monoclinic Cu₃Cr₄Ti₂Se₁₂ (space group #15) / DFT-r2SCAN / mean Bader basin volume V_Bader of Cu: 14.8 Å^3 / mean Bader basin volume V_Bader of Cr: 10.7 Å^3 / mean Bader basin volume V_Bader of Ti: 9.7 Å^3 / mean Bader basin volume V_Bader of Se: 26.7 Å^3